DFT results

When CH3CHCH3* → CH3CCH3* + H* on Ni/Si-terminated NiSi(111) is calculated with rev-vdW-DF2 (remark: the barrier may be too low, as DFT didn't follow the whole path), the d(C–H) at the transition state for the bond being cleaved is 1.93 Å, the magnitude of the TS imaginary frequency with the slab atoms held fixed is 573 cm⁻¹, the net adsorbate charge at the transition state from Bader analysis is -0.89 e and the ΔZPE‡ (forward) is -0.18 eV.
We ran LAK on r²SCAN geometries on an O atom (bonded to 4 In; 3.06 Å from the defect) at an O vacancy holding one H (charge +1; as H on metal; the missing O was bonded to 3 In; nearest metals In at 2.0 Å, In at 2.3 Å, In at 2.4 Å, In at 3.1 Å and In at 3.6 Å) in In-Ga-Zn oxide (amorphous, 10:1:1 metal atomic ratio) (remark: such values missed their lab check; a learned potential made the glass; the sign means little, as η is near 1) and found that its oxygen-17 quadrupolar coupling C_Q is -2.48 MHz.
When adsorbed SiH3CH2CHCH2 on the Si-terminated (011) facet of PtSi (axes chosen so that b < a < c) is calculated with r²SCAN+rVV10//rev-vdW-DF2 (remark: the same calculation in rev-vdW-DF2 missed its lab check on binding energies), the harmonic Gibbs free energy of adsorption at 10 Pa and 200 °C is -0.62 eV, the harmonic Gibbs free energy of adsorption at 10 Pa and 300 °C is -0.33 eV and the harmonic Gibbs free energy of adsorption at 10 Pa and 400 °C is -0.05 eV.
We ran G0W0 from r²SCAN + r²SCAN relaxation energies on a Co_i center in c-boron phosphide (remark: a lower state may be missing; less sure for a partly filled d or f shell; not converged with the cell's size; not checked against measurements) and found that its acceptor ionization energy (0/−) is 1.63 eV.
We ran r²SCAN+rVV10//rev-vdW-DF2 on the reaction Ru(Me-amd)2(CO)2(g) + 4 (CH3)2NNH2(g) → Ru(s) + 4 CH3NCH2(g) + 8 HCN(g) + 2 CO(g) + 11 H2(g) (Me-amd: N,N'-dimethylacetamidinate) (remark: this method missed its lab check, putting depositions too far uphill) and found that its ΔEel for the reaction is 18.86 eV, its reaction Gibbs energy at 200 °C with all gaseous species at partial pressures of 1 bar is 2.02 eV, its reaction Gibbs energy at 300 °C with all gaseous species at partial pressures of 1 bar is -0.80 eV and its reaction Gibbs energy at 400 °C with all gaseous species at partial pressures of 1 bar is -3.64 eV.
We ran LAK + Boltzmann transport with a constant relaxation time on Mo2BC (molybdenum borocarbide) in No. 63 (after r2SCAN structural relaxation, unit cell with c < a < b) (remark: the same calculation in r2SCAN missed its lab check on Hall coefficients for a constant mean free path; the lattice has imaginary phonons at 295 K in one or more functionals; so anisotropic that a polycrystal's value can lie far from the mean) and found that its low-field Hall coefficient R0 for H ∥ a at T = 295 K is -1.84 ×10⁻¹⁰ m³/C, its ordinary RH at 295 K (H ∥ b, low-field limit, negative if electron-like) is -1.38 ×10⁻¹⁰ m³/C, its low-field ordinary RH (295 K, H ∥ c) is -2.54 ×10⁻¹⁰ m³/C and its ordinary ⟨RH⟩ (295 K, B → 0, orientation average) is -1.92 ×10⁻¹⁰ m³/C.
When the first transition state in the aqueous cleavage of the Si-H bond of Si(OSiH3)3-H (a cluster model of silicon's native oxide) by HF (3 further explicit waters, etchant at 1 mol/L, associative path; at this point: Si-F forms and H transfer) is calculated with B3LYP-D4/C-PCM, the Si–H_LG distance (LG: leaving group) is 1.465 Å, the imaginary frequency magnitude is 146 cm⁻¹, the silicon–fluorine separation along the forming bond is 2.080 Å and the angle between the forming bond and the leaving-group bond is 79 °.
We ran transition-state theory on HSE06-D3(BJ)//r²SCAN+rVV10 with a CCSD(T) cluster correction on the reaction Cl* + H* → HCl(g) (recombinative desorption) at two bonded surface atoms (Si-Cl and Ge-H) on otherwise H-saturated Si(110) (A = 1.25 nm² per surface cell) (remark: r2SCAN+rVV10 missed its lab check on barriers; the products lie above the transition state) and found that its log10 of the rate constant in s⁻¹ at 400 °C is -5.5, its log10 of the rate constant in s⁻¹ at 600 °C is -1.1, its log10 of the rate constant in s⁻¹ at 800 °C is 1.6 and its log10 of the rate constant in s⁻¹ at 1000 °C is 3.5.